Computed values

HISS+SOC predicts that a (11-20) slab of RbScTe2 in No. 194 (6.4 Å thick film) has a VBM depth below vacuum of 4.57 eV.
r2SCAN+D3(BJ) predicts that a (110) slab of RbScO2 in No. 122 (4.2 Å thick film) has a VBM depth below vacuum of 4.41 eV.
HSE06@PBE gives a (001) slab of KHgSe in No. 12 (21.7 Å thick film) a VBM depth below vacuum of 3.63 eV.
PBEsol+U predicts that a (110) slab of Ag2Cu3F8 in No. 12 (15.3 Å thick film) (remark: doubtful: the cells may differ in a second way, such as a distortion that only some of them made, so their differences needn't come from the stated change) has a VBM depth below vacuum of 6.71 eV.
WC predicts that a (001) slab of Ba2Si in No. 62 (10.0 Å thick film) has a VBM depth below vacuum of 2.04 eV.
PBEsol+U predicts that a (110) slab of Sc2CrF8 in No. 12 (10.2 Å thick film) has a VBM depth below vacuum of 6.77 eV.
r²SCAN predicts that a two-dimensional crystal of HfSeTe in No. 12 (2L) has a VBM depth below vacuum of 5.05 eV.
r2SCAN+D3(BJ) predicts that a (001) slab of KNaZnSe2 in No. 15 (10.8 Å thick film) has a VBM depth below vacuum of 4.77 eV.
r2SCAN+D3(BJ) gives a two-dimensional crystal of LaFAt2 in No. 160 (2L) (remark: doubtful: the result may have an error that comes from the set-up or the analysis) a VBM depth below vacuum of 6.00 eV.
r2SCAN+D3(BJ) gives a two-dimensional crystal of InSbSe in No. 6 (1 layer thick) (remark: doubtful) a VBM depth below vacuum of 5.42 eV.
HSE06 gives a (100) slab of ordered Ga0.6Al0.4Sb in No. 5 (4.8 Å thick film) a VBM depth below vacuum of 4.64 eV.
r²SCAN predicts that a (11-20) slab of ordered PbS0.2Te0.8 in No. 166 (4.5 Å thick film) has a VBM depth below vacuum of 4.90 eV.